{"compound": "the reaction Ni(tmeda)Cl2(g) + HCHO(g) → Ni(s) + tmeda(g) + CO(g) + 2 HCl(g)", "system": "tmeda: tetramethylethylenediamine", "method": "ωB97M(2) with measured sublimation enthalpies", "remark": "the same calculation in ωB97M-V missed its lab check", "reaction enthalpy at 298 K [eV]": 1.45}
{"compound": "amorphous 3:1:1 indium-gallium-zinc oxide", "system": "O atom (of a hydroxyl; neighbours Zn at 2.01 Å (which has 4 O), In at 2.12 Å (4 O), Zn at 2.18 Å (5 O); H at 1.013 Å; 1.01 Å from the defect) at interstitial H (charge -1; as a hydroxyl; nearest metals In at 2.3 Å, Zn at 2.3 Å, Zn at 2.6 Å, In at 2.7 Å and In at 2.8 Å)", "method": "r²SCAN ΔSCF", "remark": "a learned potential made the glass; it may ionize in a larger cell; metals trap two of the electrons, and in HSE06 such forms are almost never as stable as charge +1; without the cell's charged background, about 0.2 eV higher per unit of positive charge", "O 1s XPS binding energy shift vs. the mean over O atoms in the defect-free film [eV]": 1.49}